- amorphous HfO2 surface with an OH density of 6.7 nm⁻², reaction [C5H7O2]* + Hf(MeCp)2Me2 → Me* + [C5H7O2]Hf(MeCp)2Me* (Hf(MeCp)2Me2 = dimethylbis(methylcyclopentadienyl)hafnium) at a full inhibitor layer of acetylacetone (enol) (bound by Hacac + OH* → C5H7O2* + H2O; 3.3 per nm²), supercell area 1.19 nm², p_gas = 10 Pa: transition-state theory on ωB97M-V//r2SCAN+rVV10 (remark: not checked against measurements; from a constrained structure, not a true saddle; one patch of a glass that a learned potential made; the final products' energy is unknown; with estimated vibrations) log10 of the site-normalised net rate (s⁻¹) at 150 °C, parallel reactions not considered -28.0, log10 of the site-normalised net rate (s⁻¹) at 250 °C, parallel reactions not considered -23.2, log10 of the site-normalised net rate (s⁻¹) at 350 °C, parallel reactions not considered -20.0